DFT results

| Compound | System | Method | Remark | Result |
|---|---|---|---|---|
| hydroxylated m-HfO2(-111) slab with 2.3 singly coordinated and 2.3 bridge-bonded OH groups per nm² of surface | N atom (bonded to 2 C and Sn; N-C 1.44 to 1.45 Å, N-Sn 2.07 Å) of intact adsorbed Sn(NMe2)4, adsorption density 0.76 nm⁻² | PBEsol ΔSCF on r2SCAN+rVV10 geometries | its lab check passed, but had no case like this; at best metastable, as a reacted form is lower | core-level N 1s binding energy (from the vacuum level of the adsorbate-free surface, calibrated to one measured line) 402.96 eV |
| bare β-Si3N4(0001) | N atom (in C6H17N2Si; bonded to 2 C and Si, and to Si of the surface; N-C 1.50 Å, N-Si 2.06 Å, N-surface Si 1.81 Å) of reacted SiMe2(NMe2)2 (split into C6H17N2Si (on N and Si) and H (on N)), coverage 0.67 per nm² | HSE06 ΔSCF on r2SCAN+rVV10 geometries | its lab check passed, but had no case like this; the surface is metastable, as it has a lower form; other products may be lower | core-level N 1s binding energy (from the vacuum level of the adsorbate-free surface, calibrated to one measured line) 405.83 eV; core-level N 1s binding-energy shift (relative to the substrate's own line) 3.17 eV |